Simulation summary

Crystal; Space group; System; Functional; Remark; Theoretical band gap [eV]
La2RhPt3Sn4; P-4m2, No. 115; -; HSE06; -; 0.0
PdO2F2; P-1, No. 2; -; GW (G0W0@r²SCAN); -; 2.6
FeNi5; Pmmm; -; PBEsol; -; 0.0
TiMnTe4; C2/m, No. 12; (100) in-plane biaxial strain of -1.6%; rev-vdW-DF2; -; 0.0
Cd2SnZn2Te5; Cm, No. 8; 53% unlike-species pairs, Cm ordering; r²SCAN; -; 1.3
CsInBiH; P3m1, No. 156; (0001) in-plane biaxial strain of +2%; MS-PBEl; doubtful; 0.0
SrNdPd2As2; Imm2, No. 44; -; HISS; -; 0.0
wolframite-type ScTaO4; -; -; r²SCAN; -; 4.6
HgGaCl4; P-1, No. 2; 2 GPa; TASK; -; 3.7
MgPt8; I4/mmm; -; r²SCAN; -; 0.0
Ti3Ta2NbGe4; Amm2, No. 38; (001) in-plane biaxial strain of +1%; r²SCAN; -; 0.0
In3Al3P4As2; P3m1, No. 156; (0001) in-plane biaxial strain of +3%; rSCAN; -; 1.3